Calculated properties

Within DFT (PBEsol), Cd substituting for Li in Li2EuGeS4 (I-42m) (1 in 8) is found to have a lattice constant a of 6.521 Å, a lattice constant c of 7.520 Å, a mean distance from the doped site to its 4 nearest neighbours of 2.522 Å and a change in volume per atom of 1.673 %.